orthorhombic Ba$_{3}$Al$_{2}$Ge$_{2}$ (Immm) by OFR2 -> E$_{f}$ -0.57 eV atom⁻¹
trigonal Ti$_{5}$SSe$_{5}$Te$_{4}$ (P3m1) by r2SCAN+D3(BJ) -> V/N 23.6 Å³/atom